Simulation summary

Q: What does PBEsol give for rhombohedral Ta2W3 (R-3m)?
A: The average volume per atom is 16.4 Å^3/atom.

Q: What does HSE12 give for tetragonal YTiGe (I4/mmm)?
A: The theoretical band gap is 0.00 eV.

Task: estimate the HSE06 result for the tetragonal PtNi2Ga (100) surface (I-4m2) (thickness t = 5.6 Å).
Answer: work function Φ 4.87 eV

Task: estimate the HSE03 result for the (100) surface of AgCd2AlS4 (I-42m) (14.3 Å film).
Answer: theoretical band gap 1.95 eV